## an O vacancy in amorphous InGaZnO4 (cooled at 3 K/ps), 168-atom sample no. 7
HSE06 results
remark: a learned potential made the glass; not checked against measurements
macroscopic migration barrier, highest saddle on the easiest long-range path minus deepest-site energy, q = +2: 1.35 eV

## CH2CNHC adsorbed on Ru(0001)
optB88-vdW//rev-vdW-DF2 results
remark: the same calculation in rev-vdW-DF2 missed its lab check
formation energy relative to CH4(g), NH3(g) and H2(g): 3.22 eV